Calculated properties

rutile TiO$_{2}$ supercell (8 formula units) containing 1 oxygen vacancy and 2 Al substituting for Ti, configuration: lowest energy found, film: (110) pseudomorphic on IrO$_{2}$, space group: Cm, axes: ideal rutile with a ≤ b, single domain, 0 K, fixed strain | DFT (PBEsol) (remark: the same calculation in r2SCAN+rVV10 missed its lab check; the cell is polar, so this may be a frozen ferroelectric's response; r2SCAN+rVV10 missed a lab check of how strain shifts anatase's soft mode; undoped rutile TiO2 comes out much too soft) | out-of-plane polarization change ΔP$_{⊥}$ under a field of 1 MV/cm applied in the softer sense: 2.67 μC cm⁻² | energy-storage density W at 1 MV/cm normal to the film in the softer sense: 1.36 J/cm³